First-principles data

crystal & space group & system & functional & remark & result \\
\hline
C & Fd$\bar{3}$m & substitutional Fe (FeC), net spin 0 μB at charge 0 and 1 μB at charge -1 & DFT-r2SCAN & such values missed their lab check & relaxation energy (charge 0, from the geometry of charge -1) 0.21 eV; Huang Rhys factor (charge 0, from the geometry of charge -1) 4.2; effective phonon energy (charge 0, along the 0/-1 configuration coordinate) 51 meV; relaxation energy (charge -1, from the geometry of charge 0) 0.22 eV; Huang Rhys factor (charge -1, from the geometry of charge 0) 4.3; effective phonon energy (charge -1, along the 0/-1 configuration coordinate) 51 meV \\
α-quartz SiO$_{2}$ & - & missing O atom (VO), net spin 0 μB at charge 0 and 1 μB at charge -1 & DFT-r2SCAN & the same atoms are lower as another defect; one charge would lose its carrier to a band; such values missed their lab check & relaxation energy (charge 0, from the geometry of charge -1) 1.89 eV; Huang Rhys factor (charge 0, from the geometry of charge -1) 61; effective phonon energy (charge 0, along the 0/-1 configuration coordinate) 27 meV; effective phonon energy (charge -1, along the 0/-1 configuration coordinate) 28 meV; emission width at 0 K (hole capture at charge -1) 0.66 eV \\
m-HfO$_{2}$ & - & As-on-O substitution (AsO), on the O site with 4 Hf neighbours at a mean 2.20 Å, net spin 0 μB at charge +5 and 1 μB at charge +4, in a metastable form at charge +5 & DFT-HSE06 & it has rearranged away from the named sites; one charge is never the lowest (negative U); an unsure charge correction; such values missed their lab check & relaxation energy (charge +5, from the geometry of charge +4) 1.59 eV; Huang Rhys factor (charge +5, from the geometry of charge +4) 58; effective phonon energy (charge +5, along the +5/+4 configuration coordinate) 24 meV; relaxation energy (charge +4, from the geometry of charge +5) 2.79 eV; Huang Rhys factor (charge +4, from the geometry of charge +5) 120; effective phonon energy (charge +4, along the +5/+4 configuration coordinate) 22 meV \\
4H-SiC & P63mc & O on C's site next to a vacancy of Si, on the hexagonal site of C and the quasi-cubic site of Si, net spin 1 μB at charge +1 and 2 μB at charge 0 & DD-r²SCAN & may be a broken-symmetry spin state; such values missed their lab check & relaxation energy (charge +1, from the geometry of charge 0) 0.29 eV; Huang Rhys factor (charge +1, from the geometry of charge 0) 4.2; effective phonon energy (charge +1, along the +1/0 configuration coordinate) 58 meV; relaxation energy (charge 0, from the geometry of charge +1) 0.27 eV; Huang Rhys factor (charge 0, from the geometry of charge +1) 4.0; effective phonon energy (charge 0, along the +1/0 configuration coordinate) 56 meV \\
ZnO & - & Rh-on-Zn substitution (RhZn), net spin 2 μB at charge +1 and 3 μB at charge 0 & DFT-r2SCAN & from an extrapolated curve; such values missed their lab check & relaxation energy (charge +1, from the geometry of charge 0) 1.02 eV; relaxation energy (charge 0, from the geometry of charge +1) 1.79 eV \\
Si & - & Ge in an interstitial position (Ge$_\text{i}$), net spin 0 μB at charge +2 and 1 μB at charge +1 & DD-r²SCAN & one charge is never the lowest (negative U); from an extrapolated curve; such values missed their lab check & relaxation energy (charge +1, from the geometry of charge +2) 0.14 eV; Huang Rhys factor (charge +1, from the geometry of charge +2) 12 \\
InGaZnO4 & P2/m & S on O's site, with its cations ordered, on the O site with 2 Ga + 2 Zn neighbours at a mean 1.99 Å, net spin 1 μB at charge +3 and 0 μB at charge +2, in a metastable form at charge +3 & DFT-HSE06 & one charge is never the lowest (negative U); an unsure charge correction; such values missed their lab check & relaxation energy (charge +3, from the geometry of charge +2) 0.83 eV; Huang Rhys factor (charge +3, from the geometry of charge +2) 35; effective phonon energy (charge +3, along the +3/+2 configuration coordinate) 18 meV; relaxation energy (charge +2, from the geometry of charge +3) 1.08 eV; Huang Rhys factor (charge +2, from the geometry of charge +3) 47; effective phonon energy (charge +2, along the +3/+2 configuration coordinate) 19 meV \\
GaN & - & H in an interstitial position complexed with a Ge-on-Ga substitution (H$_\text{i}$–Ge$_\text{Ga}$), net spin 0 μB at charge +2 and 1 μB at charge +1, in a metastable form at charge +2 & HISS & one charge is never the lowest (negative U); the pair isn't bound at some charges; from an extrapolated curve; such values missed their lab check & relaxation energy (charge +1, from the geometry of charge +2) 2.15 eV; Huang Rhys factor (charge +1, from the geometry of charge +2) 66 \\
beta-Si$_{3}$N$_{4}$ & - & Os-on-Si substitution (OsSi), net spin 1 μB at charge -3 and 2 μB at charge -4 & DFT-r2SCAN & one charge is never the lowest (negative U); the spin is unsure; an unsure charge correction; such values missed their lab check & relaxation energy (charge -3, from the geometry of charge -4) 0.90 eV; Huang Rhys factor (charge -3, from the geometry of charge -4) 18; effective phonon energy (charge -3, along the -3/-4 configuration coordinate) 42 meV; relaxation energy (charge -4, from the geometry of charge -3) 0.99 eV; Huang Rhys factor (charge -4, from the geometry of charge -3) 18; effective phonon energy (charge -4, along the -3/-4 configuration coordinate) 46 meV \\
HfZrO$_{4}$ & Pc & Co-on-Hf substitution (CoHf), net spin 4 μB at charge -1 and 3 μB at charge -2 & DFT-r2SCAN & such values missed their lab check & relaxation energy (charge -1, from the geometry of charge -2) 0.84 eV; Huang Rhys factor (charge -1, from the geometry of charge -2) 19; effective phonon energy (charge -1, along the -1/-2 configuration coordinate) 35 meV; relaxation energy (charge -2, from the geometry of charge -1) 1.03 eV; Huang Rhys factor (charge -2, from the geometry of charge -1) 24; effective phonon energy (charge -2, along the -1/-2 configuration coordinate) 36 meV \\
Ge & - & Zn in an interstitial position (Zn$_\text{i}$), net spin 1 μB at charge +1 and 0 μB at charge 0 & DD-r²SCAN & such values missed their lab check & relaxation energy (charge +1, from the geometry of charge 0) 0.01 eV; Huang Rhys factor (charge +1, from the geometry of charge 0) 0.55; effective phonon energy (charge +1, along the +1/0 configuration coordinate) 20 meV; relaxation energy (charge 0, from the geometry of charge +1) 0.01 eV; Huang Rhys factor (charge 0, from the geometry of charge +1) 0.54; effective phonon energy (charge 0, along the +1/0 configuration coordinate) 20 meV \\
sapphire (Al$_{2}$O$_{3}$) & - & Ir in an interstitial position (Ir$_\text{i}$), net spin 0 μB at charge -1 and 1 μB at charge -2 & HISS & the same atoms are lower as another defect; from an extrapolated curve; such values missed their lab check & relaxation energy (charge -2, from the geometry of charge -1) 2.92 eV \\
sinoite (Si$_{2}$N$_{2}$O) & - & Zn-on-Si substitution (ZnSi), net spin 3 μB at charge +1 and 2 μB at charge 0, in a metastable form at charge 0 & DFT-r2SCAN & the spin is unsure; from an extrapolated curve; such values missed their lab check & relaxation energy (charge +1, from the geometry of charge 0) 0.49 eV; Huang Rhys factor (charge +1, from the geometry of charge 0) 7.3 \\
β-Ga$_{2}$O$_{3}$ & C2/m & missing O atom complexed with a missing O atom (VO–VO), on the O site with 3 Ga neighbours at a mean 1.91 Å and the O site with 3 Ga neighbours at a mean 1.87 Å, net spin 1 μB at charge +1 and 0 μB at charge 0, in a metastable form at charge 0 & HISS & one charge is never the lowest (negative U); such values missed their lab check & relaxation energy (charge +1, from the geometry of charge 0) 1.72 eV; relaxation energy (charge 0, from the geometry of charge +1) 1.32 eV \\